r²SCAN with HSE06 band edges predicts that Ce on Si's site in alpha-quartz SiO2 (P3221) (remark: a charge may not be stable; the carriers may be the host's own; not checked against measurements) has a max. stable charge state q of 2 e.
optB88-vdW on rev-vdW-DF2 geometries gives an ordered monolayer of the alkyne C6H10 (R-C≡CH → RCC* + ½ H2, R = butyl) on bare (0001)-oriented ruthenium surface (5.29 molecules per square nanometre, with 1 in the computational cell) (remark: not checked against measurements; noisy by about 0.05 eV) a work function Φ of the uncoated substrate of 5.32 eV.
r²SCAN+rVV10 predicts that non-polar orthorhombic (Pbcn) HfO2 with Ce on 12.5% of the cation sites, with the dopants filling adjacent cation planes in turn, normal to the polar phase's c axis (Hf28Ce4O64 periodic cell, no epitaxial constraint, relaxed lattice) has an ECN(Ce) of 5.9, an average bond distance of Ce to its bonded neighbors of 2.242 Å, an ECN(Hf) of 5.8, an average bond distance of Hf to its bonded neighbors of 2.084 Å, an ECN(O) of 2.9 and an average bond distance of O to its bonded neighbors of 2.097 Å.
PBE0-D3(BJ)//ωB97X-D3(BJ) gives gaseous RuOI2⁺ (doublet, cation of: diiodooxoruthenium) a quartet–doublet electronic energy gap (E_Q − E_D) of 0.20 eV.
DFT-r2SCAN predicts that a tin atom occupying an indium lattice site next to a vacancy on the indium sublattice in bixbyite diindium trioxide (defect charge -2, sites: In (6 × O at 2.18 Å) and In (6 × O at 2.13–2.23 Å)) has a Bader charge of one O atom 1.5 Å from the defect center of -1.25 e, a Bader charge of one O atom 1.6 Å from the defect center of -1.27 e, a q_Bader(O) averaged over 3 atoms 2.8 Å from the defect center of -1.28 e, a q_Bader(In) averaged over 2 atoms 2.9 Å from the defect center of 1.93 e, a Bader charge of one O atom 3.1 Å from the defect center of -1.25 e and a Bader charge of one O atom 3.2 Å from the defect center of -1.30 e.
LAK on r²SCAN geometries gives a Zn atom (bonded to 3 O at 1.88 to 1.93 Å) in InGaZnO4 in a low-density amorphous state at 4.75 g/cm³ (defect-free, melt-quenched sample 6) (remark: such values missed their lab check; a learned potential made the glass) a C_Q(⁶⁷Zn) of 53.3 MHz.
r²SCAN+rVV10//rev-vdW-DF2 gives the elementary step Mo(C6H6)2* → Mo(C6H6)* + C6H6* on Mo(110) in the presence of 1.7 preadsorbed C6H6 per nm² (1.75 nm² surface supercell) (remark: the same calculation in rev-vdW-DF2 missed its lab check on clean surfaces' barriers; DFT didn't follow the whole path) an E_TS relative to the gas-phase reactant of -2.42 eV.
r²SCAN+rVV10 gives the band of the Si-H stretch of SiH bonded to three Si (the higher in wavenumber of 2 such; one mode per cell) at the reacting site after the step Si-H* + SiMe3(NMe2) → Si-SiMe3* + HNMe2 on Si(110) with 100% of its topmost atoms present as Si–H (one H each) (1.3 nm² supercell) (remark: the product may have lower forms) a mean bond length ⟨r⟩ of the stretching bonds of 1.486 Å and a Cartesian interatomic force constant along the bond of 16.4 eV/Å².
r²SCAN+rVV10 gives the monoclinic P21/c phase of HfO2 with 6.25 cat.% Si and an uncompensated O-vacancy site fraction of 3.12% (fully relaxed Hf30Si2O62 supercell, one special quasi-random structure) an ECN(Si) of 3.6, an average bond distance of Si to its bonded neighbors of 1.812 Å, an ECN(Hf) of 6.5, an average bond distance of Hf to its bonded neighbors of 2.116 Å, an ECN(O) of 3.3 and an average bond distance of O to its bonded neighbors of 2.095 Å.
r²SCAN+rVV10//rev-vdW-DF2 gives the TiCl2 + H → TiCl + HCl reaction with all species adsorbed on N/Ti-terminated TiN(100) (remark: the same calculation in rev-vdW-DF2 missed its lab check; the saddle is only one stage's, and another may be higher; freeing the products takes more than this barrier; DFT didn't follow the whole path; a reactant or product has no intact minimum) an activation barrier from reactants adsorbed at infinite separation of 2.96 eV.
DFT-PBEsol gives TiO2 in the rutile structure with Ti partially replaced by Al and Ta (1 and 1, respectively, in 8 formula units) ((110) film with in-plane lattice fixed to MoO2, most favorable arrangement found, space group Cm, No. 8, a ≤ b in the ideal rutile frame) (remark: the same calculation in r2SCAN+rVV10 missed its lab check; for one orientation of the dopants; the cell is polar, so this may be a frozen ferroelectric's response; r2SCAN+rVV10 missed a lab check of how strain shifts anatase's soft mode; undoped rutile TiO2 comes out much too soft) an a-axis soft-mode frequency of 35 1/cm, a soft-mode frequency ω_s in the b direction of 35 1/cm, a soft-mode frequency ω_s in the c direction of 115 1/cm, a fraction of the a-axis ionic permittivity due to the soft mode of 0.21, a soft-mode share of the b-axis lattice permittivity of 0.21 and a Δε_soft/ε_ion along c of 0.29.
rev-vdW-DF2//r²SCAN+rVV10 predicts that the etch reaction 1/2 Ga2O3(s) + 3 Hacac(g) → Ga(acac)3(g) + 1.5 H2O(g) of bulk solid Ga2O3 (C2/m) (remark: only r2SCAN+rVV10 has a lab check's verdict) has a total reaction energy per atom removed of 0.02 eV.
ωB97M-V/C-PCM//B3LYP-D4 predicts that Si–N scission by HF2⁻(aq) in SiH2(NH2)-NHSiH3 (H-rich nitride/polysilazane cluster model) (with 3 extra explicit water molecules and 1 M etchant, via an associative route) (remark: this method missed its lab check) has a ΔG_RC relative to isolated reactants (T = 25 °C) of 39.7 kJ/mol, a free energy of the Si–F bond-forming transition state TS1 relative to the isolated reactants at 25 °C of 51.1 kJ/mol, a Gibbs energy change from the separated reactants to the first intermediate (adduct) at 25 °C of -25.7 kJ/mol, a ΔG of TS2 vs. separated reactants (Si–F formation, 25 °C) of 14.5 kJ/mol, a Gibbs energy ΔG of the 2nd intermediate (addition complex) relative to the infinitely separated reactants at 25 °C of -7.8 kJ/mol and a Gibbs free energy of TS3 (H transfer) relative to the separated reactants at 25 °C of 11.8 kJ/mol.
LAK on r²SCAN geometries gives an O atom (bonded to 2 In, 1 Ga and 1 Zn; 2.84 Å from the defect) at an O vacancy holding one H (charge +1; as H on metal; the missing O was bonded to 3 Ga; nearest metals Ga at 1.7 Å, Ga at 2.7 Å, Zn at 3.2 Å, Ga at 3.3 Å and Zn at 3.5 Å) in amorphous 1:2:1 indium-gallium-zinc oxide (remark: such values missed their lab check; a learned potential made the glass; the sign means little, as η is near 1) a ¹⁷O C_Q of 2.34 MHz.
DFT-r2SCAN predicts that an In atom (bonded to 5 O; to 6 O without the defect; 2.62 Å from the defect) at an O vacancy holding two H (charge +2; as one H on metal and a hydroxyl; the missing O was bonded to 2 In and 2 Zn; nearest metals Zn at 1.8 Å, Zn at 2.3 Å, In at 2.5 Å, In at 2.6 Å and Zn at 2.8 Å) in amorphous indium zinc oxide with an atomic In:Zn ratio of 1:3 (remark: such values missed their lab check, which had only other elements; a learned potential made the glass) has a ¹¹⁵In quadrupole coupling C_Q (eQV_zz/h) of 350 MHz and an EFG tensor asymmetry of 0.13.
optB88-vdW//rev-vdW-DF2 gives SiH4 adsorbed on Ni-terminated δ-Ni2Si(100) (axes b < a < c) (remark: the same calculation in rev-vdW-DF2 missed its lab check on binding energies) a harmonic ΔG_ads at 200 °C, 10 Pa of -0.43 eV, a harmonic ΔG_ads at 300 °C, 10 Pa of -0.20 eV and a harmonic ΔG_ads at 400 °C, 10 Pa of 0.03 eV.
optB88-vdW//rev-vdW-DF2 gives tetragonal WSi2(112) slab with Si termination and a NH2 adsorbate layer (1.24 nm² surface supercell) (remark: not checked against measurements) an average formation energy per adsorbate at a coverage of 0.8 nm⁻², relative to gas-phase NH3 and H2 of -1.11 eV.
transition-state theory on r²SCAN+rVV10 gives the reaction Hf-N-H* + SiH2I2 → Hf-N-SiH2I* + HI (next cycle's ligand exchange; following N-H* + HfCl4 → N-HfCl3* + HCl and then N-HfCl3* + NH3 → N-HfCl2(NH2)* + HCl and then N-HfCl2(NH2)* + NH3 → N-HfCl(NH2)2* + HCl and then N-HfCl(NH2)2* + NH3 → N-Hf(NH2)3* + HCl; the grafted Hf is bonded to one N and two NH2 of the surface) on β-Si3N4(0001) bearing 6.0 NH2 groups and 6.0 NH groups per nm² (surface cell area 1.50 nm²) (remark: this method missed its lab check on barriers; a higher saddle may lie on the way) a log10 of the rate constant in s⁻¹ from the adsorbed state at 100 °C of -8.9, a log10 of the rate constant in s⁻¹ from the adsorbed state at 200 °C of -4.3, a log10 of the rate constant in s⁻¹ from the adsorbed state at 300 °C of -1.3 and a log10 of the rate constant in s⁻¹ from the adsorbed state at 400 °C of 0.8.
ωB97M-V with measured sublimation enthalpies and rev-vdW-DF2's formation energy of the solid predicts that the reaction ScCp3(g) + 3 Al(CH3CH(CH2)CH3)3(g) → Al3Sc(s) + 3 CpH(g) + 3 CH3CH(CH3)CH3(g) + 6 CH3C(CH2)CH3(g) (remark: this method missed its lab check) has a ΔH_298K for the reaction of 3.89 eV.
PBE0-D3(BJ)/SMD//B3LYP-D4 with no outer waters gives the aqueous equilibrium [CoCl3(H2O)3] + Cl⁻ ⇌ [CoCl4(H2O)2]⁻ + H2O (remark: the same calculation in ωB97M-V/SMD missed its lab check; the method's mean absolute error on like measurements is 8.8 log units; a closed shell was kept, though an open one is lower; a structure keeps a stray imaginary mode) a decadic logarithm of the complexation constant at 25 °C of 4.7.
HSE06//r²SCAN+rVV10 predicts that a reorganized amorphous Al2O3 surface with F after removal of 3.6 O/nm² and addition of 2 F in place of each (surface unit cell of 1.11 nm²) (remark: a rebuilt layer, which a real surface needn't reach; one patch of a glass that a learned potential made) has a change in the vacuum level from the unmodified surface, with potentials aligned deep in the slab of 0.33 eV.
r²SCAN+rVV10 with HSE06 band edges gives F on Sb's site in zinc-blende GaSb (F-43m) a max. stable charge state q of 0.00 e and a lowest thermodynamically stable charge state of -2 e.
PBEsol on r²SCAN+rVV10 geometries gives a free-standing (101) film of 8 cation layers cut from tetragonal (P42/nmc) ZrO2 (indexed on a 3.6 × 3.6 × 5.2 Å cell, with 4 × (O replaced by 2 F) on each face per 45 Å² cell) (remark: not checked against measurements) an energy of the parent bulk crystal relative to the bulk monoclinic (P21/c) phase of 78.7 meV per cation.
rev-vdW-DF2 predicts that the band of the antisymmetric Hf-F stretch of F bonded to two Hf (mixed with the skeletal bend at Hf bonded to five F and O; one mode per cell) on amorphous HfO2 with 6.7 F per nm² (1.2 nm² cell) (remark: such values missed their lab check in r2SCAN+rVV10; one small patch, and a learned potential made the glass) has a harmonic vibrational wavenumber ν̃ of 375 1/cm.
HSE06 on r²SCAN+rVV10 geometries gives Pca2_1 ZrO2 with 12.5 cat.% La filling consecutive cation layers one by one along the a axis and compensating V_O on 3.12% of O sites (Zr28La4O62 periodic cell, no epitaxial constraint, relaxed lattice) (remark: not checked against measurements; a more distorted form of the stress-free polar phase is lower) a theoretical band gap (counting any defect levels) of 5.21 eV.
r²SCAN+rVV10 gives the reaction [C8H17S]* + Hf(NMe2)4 → NMe2* + [C8H17S]Hf(NMe2)3 (Hf(NMe2)4 = tetrakis(dimethylamido)hafnium) at a full inhibitor layer of 1-octanethiol (bound by OctSH → C8H17S* + ½ H2; 6.1 per nm²) on Cu (111), bare (1.48 nm² surface unit cell) (remark: not checked against measurements; a surface atom is drawn up, over an unknown barrier; an inhibitor lifts off the surface, over an unknown barrier; from a constrained structure, not a true saddle) an E_TS relative to the separated reactants of 3.77 eV and an activation barrier from the adsorbed state of 4.26 eV.
DFT-PBEsol predicts that YPtAs (P6_3/mmc) (DFT-r2SCAN optimised crystal structure) has a ballistic conductance per unit area across the (0001) plane of 0.317 ×10¹⁵ S/m², a ballistic conductance per unit area across the (10-10) plane of 0.197 ×10¹⁵ S/m², a ballistic conductance per unit area across the (11-20) plane of 0.191 ×10¹⁵ S/m² and a ballistic conductance per unit area across the (10-11) plane of 0.212 ×10¹⁵ S/m².
DFT-PBEsol gives monoclinic (P21/c) HfO2 with Pb on 9.38% of the cation sites and compensating vacancies on 4.69% of the O sites (stress-free, one quasi-random Hf29Pb3O61 cell) a one third of the trace of the static dielectric tensor at fixed strain of 20.4, a lowest eigenvalue of the clamped static dielectric tensor of 17.5, an intermediate principal static dielectric constant (strain-clamped) of 21.6 and a maximum principal static dielectric constant, strain-clamped of 22.2.
ωB97M-V/C-PCM//B3LYP-D4 predicts that the aqueous cleavage of the Si-O bond of SiF3-OPO(OH)2 (a cluster model of phosphosilicate glass) by F⁻ (with 3 extra explicit water molecules and 1 M etchant, via an associative route) (remark: this method missed its lab check) has a ΔG_RC relative to isolated reactants (T = 25 °C) of -38.6 kJ/mol, a Gibbs energy change from the separated reactants to the first intermediate (adduct) at 25 °C of -51.6 kJ/mol, a ΔG of TS2 vs. separated reactants (H transfer, 25 °C) of -40.6 kJ/mol, a Gibbs energy ΔG of the 2nd intermediate (addition complex) relative to the infinitely separated reactants at 25 °C of -58.1 kJ/mol, a ΔG(TS3) vs. separated reactants (Si–F formation, H transfer, 25 °C) of -53.1 kJ/mol and a G(INT3, adduct) − G(separated reactants) at 25 °C of -83.2 kJ/mol.
ωB97M-V without VV10//ωB97X-D3(BJ) gives gaseous Mg(EtCp)2 (name: bis(ethylcyclopentadienyl)magnesium) a dipole moment μ of 0.74 D.
harmonic transition-state theory on optB88-vdW//rev-vdW-DF2 predicts that *SiHI2 → *SiI2 + *H on NiSi2(111) (Si-terminated) (remark: the same calculation in rev-vdW-DF2 missed its lab check on barriers; a reactant or product has no intact minimum) has a log₁₀ of the forward rate constant k_f (s⁻¹) at 200 °C of 6.6, a log₁₀ of the forward rate constant k_f (s⁻¹) at 300 °C of 7.8 and a log₁₀ of the forward rate constant k_f (s⁻¹) at 400 °C of 8.6.
r²SCAN + a Boltzmann size-effect model gives LiRuIn2 (Fm-3m) ((111) top surface, current in that plane and perpendicular to [10-1], single crystal with fully diffuse surfaces) (remark: not checked against measurements; its bulk resistivity comes from a calculation that missed its lab check) an electrical resistivity at T = 295 K for a square cross-section interconnect line with 5 nm width of 30.2 μΩ cm, an electrical resistivity at T = 295 K for a square cross-section interconnect line with 10 nm width of 20.5 μΩ cm and an electrical resistivity at T = 295 K for a square cross-section interconnect line with 20 nm width of 15.7 μΩ cm.